First-principles data

Q: What does ωB97M(2) with measured sublimation enthalpies give for the reaction Pt(acac)2(g) + 3 HCHO(g) → Pt(s) + 3 C2H4(g) + 7 CO(g) + 4 H2(g) (acac: acetylacetonate) (remark: the same calculation in ωB97M-V missed its lab check)?
A: The ΔrH(298 K) is 3.61 eV.

Task: estimate the ωB97M-V with measured sublimation enthalpies result for the overall reaction Ni(CH2CHCH2)2(g) + 12 O3(g) → Ni(s) + 6 CO2(g) + 5 H2(g) + 12 O2(g) (remark: this method missed its lab check).
Answer: ΔrH(298 K) -49.13 eV

Q: What does ωB97M-V with measured sublimation enthalpies and rev-vdW-DF2's formation energy of the solid give for the reaction Mo((CH3)3CN)2(N(CH3)2)2(g) + 2 SiH2Cl2(g) → MoSi2(s) + 2 CH3C(CH2)CH3(g) + 2 CH3NCH2(g) + 2 H2(g) + N2(g) + 4 HCl(g) (remark: this method missed its lab check)?
A: The ΔrH(298 K) is 3.15 eV.

Task: estimate the ωB97M(2) with measured sublimation enthalpies result for the reaction Co(acac)2(g) + 3 HCHO(g) → Co(s) + 3 C2H2(g) + 7 CO(g) + 7 H2(g) (acac: acetylacetonate) (remark: the same calculation in ωB97M-V missed its lab check).
Answer: ΔrH(298 K) 10.75 eV

Q: What does CCSD(T) with measured sublimation enthalpies give for the reaction Ru(chd)(CO)3(g) + 3 H2O(g) → Ru(s) + C6H6(g) + 3 CO2(g) + 4 H2(g) (chd: 1,3-cyclohexadiene)?
A: The ΔrH(298 K) is 0.50 eV.

Task: estimate the ωB97M(2) with measured sublimation enthalpies and rev-vdW-DF2's formation energy of the solid result for the reaction 2 Ni(iPr-dad)2(g) + 3 Al(CH3)3(g) → Ni2Al3(s) + 11 CH3CCH(g) + 8 HCN(g) + 39/2 H2(g) (iPr-dad: 1,4-diisopropyl-1,4-diazabutadiene) (remark: the same calculation in ωB97M-V missed its lab check).
Answer: ΔrH(298 K) 32.07 eV

Task: estimate the ωB97M-V with measured sublimation enthalpies result for the reaction WF6(g) + 3/2 CH3OH(g) → W(s) + 3/2 CO(g) + 6 HF(g) (remark: this method missed its lab check).
Answer: ΔrH(298 K) 3.33 eV